DFT (r2SCAN) gives the (01-18) surface of Y4As3 (space group R-3m) a surface formation energy of 0.74 J/m^2. DFT (r2SCAN) predicts that ThPd(001) (space group Pnma, No. 62) has a surface formation energy of 1.23 J/m^2. DFT (r2SCAN) gives the (0001) surface of Ti3C2Se2 (space group R-3m) a surface formation energy of 0.04 J/m^2. DFT (r2SCAN) gives A15 V$_3$As(111) (space group Pm$\bar{3}$n, No. 223) a surface formation energy of 2.46 J/m^2. DFT (r2SCAN) predicts that Sc$_4$Mn$_4$Si$_7$(210) (space group I4/mmm, No. 139) has a surface formation energy of 1.94 J/m^2. DFT (r2SCAN) predicts that K$_2$B$_2$Se$_7$(010) (space group C2/c, No. 15) has a surface formation energy of 0.18 J/m^2. DFT (r2SCAN) gives the (11-20) surface of Co3Al3Si (space group R-3m) a surface formation energy of 1.88 J/m^2. DFT (r2SCAN) gives the (100) surface of SrMgPt (space group Pnma) a surface formation energy of 0.84 J/m^2. DFT (r2SCAN) gives the (001) surface of Ba8Sr8Ti15SnO48 (space group Imm2) (another cut) (remark: may be polar) a surface formation energy of 1.33 J/m^2. r²SCAN+rVV10 gives B2 TaMo(111) a surface formation energy of 3.65 J/m^2. DFT (r2SCAN) predicts that Li$_2$Cu$_4$S$_3$(100) (space group C2/m, No. 12) has a surface formation energy of 0.41 J/m^2. r²SCAN+rVV10 predicts that Sr$_3$Pt$_2$(0001) (space group R$\bar{3}$, No. 148) has a surface formation energy of 0.77 J/m^2. DFT (r2SCAN) predicts that hexagonal perovskite Ba$_3$MgRu$_2$O$_9$(10$\bar{1}$0) has a surface formation energy of 1.08 J/m^2. DFT (r2SCAN) gives the (110) surface of gamma′-Ni3Al (space group Pm-3m) a surface formation energy of 2.46 J/m^2. DFT (r2SCAN) predicts that HgBe$_{26}$Se$_{27}$(331) (space group F$\bar{4}$3m, No. 216) (remark: may be polar) has a surface formation energy of 0.71 J/m^2. r²SCAN+U predicts that ZrV$_3$O$_9$(111) (space group Cc, No. 9) (remark: may be polar) has a surface formation energy of 0.57 J/m^2. DFT (r2SCAN) predicts that the (011) surface of BaLuCuS3 (space group Cmcm) has a surface formation energy of 0.60 J/m^2. DFT (r2SCAN) gives double perovskite La$_2$MgIrO$_6$(100) a surface formation energy of 1.58 J/m^2. DFT (r2SCAN) gives IrS$_4$(100) (space group P2$_1$/c, No. 14) a surface formation energy of 0.04 J/m^2. DFT (r2SCAN) gives the (11-24) surface of TmFe2Al (space group P63/mmc) a surface formation energy of 1.75 J/m^2. DFT (r2SCAN) gives PdCuZn$_3$(105) (space group I4mm, No. 107) a surface formation energy of 1.30 J/m^2. DFT (r2SCAN) gives the (103) surface of AgBS2 (space group I-42d) a surface formation energy of 0.34 J/m^2. r²SCAN+rVV10 predicts that HfNiBi(331) (space group F$\bar{4}$3m, No. 216) (treated as non-magnetic) has a surface formation energy of 1.11 J/m^2. r²SCAN+rVV10 predicts that Fe$_9$Co$_7$(110) (space group Pm$\bar{3}$m, No. 221) has a surface formation energy of 3.03 J/m^2. DFT (r2SCAN) gives LaPt$_2$Al$_3$(11$\bar{3}$) (space group C2/m, No. 12) a surface formation energy of 1.23 J/m^2. DFT (r2SCAN) gives TiWB(101) (space group Cmcm, No. 63) a surface formation energy of 3.14 J/m^2. DFT (r2SCAN) gives beta-FeSi$_2$(201) (treated as non-magnetic) a surface formation energy of 2.34 J/m^2. DFT (PBEsol) predicts that A15 Mo$_3$Si(321) has a surface formation energy of 3.11 J/m^2. DFT (r2SCAN) predicts that LiSc$_{16}$Co$_{24}$Ir$_7$(110) (space group C2/m, No. 12) has a surface formation energy of 2.07 J/m^2. DFT (r2SCAN) gives the (101) surface of Zr2Te (space group Pnma) a surface formation energy of 1.25 J/m^2. DFT (r2SCAN) predicts that CePdAs(10$\bar{1}$3) (space group P6$_3$/mmc, No. 194) has a surface formation energy of 1.15 J/m^2. DFT (r2SCAN) predicts that C15 LaMg$_2$(100) has a surface formation energy of 0.91 J/m^2.